When In2Se3 (hexagonal) is measured, the density is 5.8 g/cm³ (298 K). When In2Se3 (phase not stated) is measured, the cohesive energy is 3.05 eV per atom (heats of formation). orthorhombic In2Se3 (Imm2, no. 44) was studied in r2SCAN, where its density equals 5.16 g/cm³, its energy above competing phases equals 9 meV/atom and its cohesive energy equals 3.16 eV/atom.
Within r²SCAN+rVV10, triclinic LuIO5H2 (P1, no. 1) is found to have a density of 6.04 g/cm³, an energy above competing phases of 31 meV/atom and a cohesive energy of 4.37 eV/atom.
cubic Be3Mg4Si3O13 (P-43n, no. 218) was studied in r²SCAN+rVV10, where its density equals 2.77 g/cm³ and its cohesive energy equals 6.10 eV/atom.
In experiments on Yb (Fm-3m), the density is 7.01 g/cm³ (fcc) and the cohesive energy is 36.4 kcal/mol. Yb (Fm-3m) was studied in r2SCAN, where its density equals 8.18 g/cm³, its cohesive energy equals 2.02 eV/atom and its states at Fermi level equals 0.754 per eV per atom.
Ti3AlH (Pm-3m) was studied in r2SCAN, where its density equals 4.23 g/cm³, its energy above competing phases equals -15 meV/atom and its states at Fermi level equals 0.80 per eV per atom.
Within r²SCAN+rVV10, K2Ga3Se4 (P-6m2) is found to have a density of 4.08 g/cm³, an energy above competing phases of 64 meV/atom and a cohesive energy of 3.36 eV/atom.
orthorhombic GaLiRb4O4 (I222, no. 23) was studied in r2SCAN, where its density equals 4.36 g/cm³, its energy above competing phases equals 17 meV/atom and its cohesive energy equals 3.53 eV/atom.
orthorhombic AuLa (Cmcm, no. 63) was studied in r²SCAN+rVV10, where its density equals 10.24 g/cm³, its energy above competing phases equals -73 meV/atom, its cohesive energy equals 4.89 eV/atom and its states at Fermi level equals 0.61 per eV per atom.
Cs4MgGe3Cl12 (R3m) was studied in r²SCAN+rVV10, where its density equals 3.51 g/cm³, its energy above competing phases equals 25 meV/atom and its cohesive energy equals 3.41 eV/atom.
BaAu2Si2 (I4/mmm) was studied in r2SCAN, where its density equals 9.14 g/cm³, its energy above competing phases equals 59 meV/atom, its cohesive energy equals 4.10 eV/atom and its states at Fermi level equals 0.36 per eV per atom.
rhombohedral Ni6Co6CeB6 (R-3m, no. 166) was studied in r2SCAN, where its density equals 8.09 g/cm³, its energy above competing phases equals 5 meV/atom, its cohesive energy equals 5.45 eV/atom and its states at Fermi level equals 0.64 per eV per atom.
Within PBE, hexagonal Rh6PaAs4 (P-6m2, no. 187) is found to have a density of 10.84 g/cm³, an energy above competing phases of 37 meV/atom, a cohesive energy of 5.43 eV/atom and a states at Fermi level of 0.79 per eV per atom.
Within r2SCAN, monoclinic AuSbI2Br2 (C2, no. 5) is found to have a density of 5.06 g/cm³, an energy above competing phases of 44 meV/atom and a cohesive energy of 2.23 eV/atom.
tetragonal GaBeCo4Si2 (P4/mmm, no. 123) was studied in r2SCAN, where its density equals 7.50 g/cm³, its cohesive energy equals 4.72 eV/atom and its states at Fermi level equals 0.229 per eV per atom.
Within r²SCAN+rVV10, Tl2PdSiS4 (I4/mcm) is found to have a density of 6.03 g/cm³, an energy above competing phases of 11 meV/atom and a cohesive energy of 3.91 eV/atom.
tetragonal ThLiSb2 (P4/nmm, no. 129) was studied in r²SCAN+rVV10, where its density equals 7.82 g/cm³, its energy above competing phases equals 23 meV/atom, its cohesive energy equals 4.29 eV/atom and its states at Fermi level equals 0.24 per eV per atom.
Within r2SCAN, monoclinic In3Sr4Ge4 (C2/m, no. 12) is found to have a density of 5.45 g/cm³, an energy above competing phases of 20 meV/atom, a cohesive energy of 3.32 eV/atom and a states at Fermi level of 0.26 per eV per atom.
Within r²SCAN+rVV10, orthorhombic CaHSeI (Pmn21, no. 31) is found to have a density of 3.62 g/cm³, an energy above competing phases of 11 meV/atom and a cohesive energy of 3.45 eV/atom.
Within r²SCAN+rVV10, BaZnAsP (P4/nmm) is found to have a density of 5.46 g/cm³, an energy above competing phases of 72 meV/atom, a cohesive energy of 3.47 eV/atom and a states at Fermi level of 0.07 per eV per atom.
wurtsalt ZrZnN2 was studied in r²SCAN+rVV10, where its density equals 6.29 g/cm³, its energy above competing phases equals -53 meV/atom and its cohesive energy equals 5.49 eV/atom.
Within r²SCAN+rVV10, orthorhombic BaSb2S4 (Imm2, no. 44) is found to have a density of 4.48 g/cm³, an energy above competing phases of 77 meV/atom and a cohesive energy of 3.81 eV/atom.
NaTe (P63/mmc) was studied in r2SCAN, where its density equals 3.86 g/cm³, its energy above competing phases equals 32 meV/atom, its cohesive energy equals 2.51 eV/atom and its states at Fermi level equals 0.44 per eV per atom.
Within r2SCAN, LaYCF (R-3m) is found to have a density of 5.46 g/cm³, an energy above competing phases of 34 meV/atom, a cohesive energy of 5.88 eV/atom and a states at Fermi level of 0.36 per eV per atom.
Within r2SCAN, Ti3Mo2Ga3H (P63/mcm) is found to have a density of 7.01 g/cm³, an energy above competing phases of 23 meV/atom, a cohesive energy of 4.43 eV/atom and a states at Fermi level of 0.63 per eV per atom.